Calculated properties

the gas-phase reaction SiMe2(NMe2)2 + HF → SiMeF(NMe2)2 + CH4 by PBE0-D3(BJ) -> magnitude of the transition state's imaginary frequency 854 cm-1, F-H distance in the transition state (breaking bond) 1.205 Å, Si-C distance in the transition state (breaking bond) 2.175 Å, C-H distance in the transition state (forming bond) 1.308 Å, Si-F distance in the transition state (forming bond) 2.104 Å
gas-phase reaction Hf(NMe2)3(NEtMe) → Hf(NHMe)(NMe2)3 + C2H4 by PBE0-D3(BJ) -> magnitude of the transition state's imaginary frequency 929 cm-1, C-H distance in the transition state (breaking bond) 1.715 Å, N-C distance in the transition state (breaking bond) 1.542 Å, N-H distance in the transition state (forming bond) 1.146 Å
the gas-phase reaction CH3NC(CH3)NCO → CH3NCCH2 + NHCO by ωB97M-V -> magnitude of the transition state's imaginary frequency 837 cm-1, C-H distance in the transition state (breaking bond) 1.273 Å, C-N distance in the transition state (breaking bond) 3.02 Å, N-H distance in the transition state (forming bond) 1.44 Å
the gas-phase reaction W(NEtMe)6 → WH(NEtMe)5 + MeN=CHMe by PBE0-D3(BJ) -> magnitude of the transition state's imaginary frequency 184 cm-1, C-H distance in the transition state (breaking bond) 1.316 Å, W-N distance in the transition state (breaking bond) 3.124 Å, W-H distance in the transition state (forming bond) 1.878 Å
gas-phase reaction VEt4 + H2O → VEt3(OH) + C2H6 by PBE0-D3(BJ) -> magnitude of the transition state's imaginary frequency 991 cm-1, O-H distance in the transition state (breaking bond) 1.144 Å, V-C distance in the transition state (breaking bond) 2.241 Å, C-H distance in the transition state (forming bond) 1.469 Å, V-O distance in the transition state (forming bond) 2.061 Å
gas-phase reaction AlH(CH3)F → Al(CH3) + HF by PBE0-D3(BJ) -> magnitude of the transition state's imaginary frequency 1244 cm-1, Al-F distance in the transition state (breaking bond) 1.941 Å, Al-H distance in the transition state (breaking bond) 1.74 Å, F-H distance in the transition state (forming bond) 1.184 Å
gas-phase reaction Al(OEt)3 → AlH(OEt)2 + MeCHO by PBE0-D3(BJ) -> magnitude of the transition state's imaginary frequency 300 cm-1, C-H distance in the transition state (breaking bond) 2.045 Å, Al-O distance in the transition state (breaking bond) 1.934 Å, Al-H distance in the transition state (forming bond) 1.648 Å
the gas-phase reaction TaH5 + NH3 → TaH4(NH2) + H2 by ωB97M-V -> magnitude of the transition state's imaginary frequency 1385 cm-1, N-H distance in the transition state (breaking bond) 1.283 Å, Ta-H distance in the transition state (breaking bond) 1.861 Å, H-H distance in the transition state (forming bond) 1.106 Å, Ta-N distance in the transition state (forming bond) 2.122 Å
gas-phase reaction SnI4 + HF → SnFI3 + HI by PBE0-D3(BJ) -> magnitude of the transition state's imaginary frequency 539 cm-1, F-H distance in the transition state (breaking bond) 1.218 Å, Sn-I distance in the transition state (breaking bond) 3.295 Å, I-H distance in the transition state (forming bond) 1.825 Å, Sn-F distance in the transition state (forming bond) 2.066 Å
gas-phase reaction ZnH(OtBu) → ZnH(OH) + Me2C=CH2 by PBE0-D3(BJ) -> magnitude of the transition state's imaginary frequency 1828 cm-1, C-H distance in the transition state (breaking bond) 1.351 Å, O-C distance in the transition state (breaking bond) 1.943 Å, O-H distance in the transition state (forming bond) 1.272 Å
the gas-phase reaction Zr(NMe2)4 + H2O → Zr(NMe2)3(OH) + HNMe2 by PBE0-D3(BJ) -> magnitude of the transition state's imaginary frequency 294 cm-1, O-H distance in the transition state (breaking bond) 1.083 Å, Zr-N distance in the transition state (breaking bond) 2.226 Å, N-H distance in the transition state (forming bond) 1.475 Å, Zr-O distance in the transition state (forming bond) 2.382 Å
gas-phase reaction Rh(thd)(CO)2 + H2 → RhH(CO)2 + Hthd, thd: 2,2,6,6-tetramethyl-3,5-heptanedionato by ωB97M-V -> magnitude of the transition state's imaginary frequency 428 cm-1, H-H distance in the transition state (breaking bond) 0.880 Å, Rh-O distance in the transition state (breaking bond) 2.969 Å, O-H distance in the transition state (forming bond) 1.491 Å, Rh-H distance in the transition state (forming bond) 1.744 Å